| Formula | Space group | Theory | Exfoliation energy without relaxing the layer [meV/Å²] | Layer spacing in the crystal [Å] | Shortest contact between layers [Å] |
|---|---|---|---|---|---|
| Li2C2O2N8·4H2O | P-1 | r2SCAN+rVV10 | 38.2 | 5.51 | 1.77 |
| SnAlInF6 | Cm | r2SCAN+rVV10 | 49.5 | 4.92 | 2.82 |